First-principles data

DFT (r2SCAN) predicts that SrAg3Cd2 (P6/mmm) has a plasma frequency of 6.17 eV, a rms Fermi velocity of 10.1 ×10⁵ m/s, a resistivity times mean free path of 13.7 ×10⁻¹⁶ Ω m², a lowest plasma frequency of 5.34 eV, a highest plasma frequency of 7.58 eV and a resistivity times mean free path along best axis of 9.42 ×10⁻¹⁶ Ω m².
DFT (r2SCAN) predicts that Zr₃Ca₅F₂₂ (P2₁2₁2) has a shear modulus of 41.4 GPa, a Young's modulus of 108 GPa, a Poisson ratio of 0.30, a density of 4.06 g/cm³, a hydrostatic bulk modulus of 90.5 GPa and a universal anisotropy index of 0.52.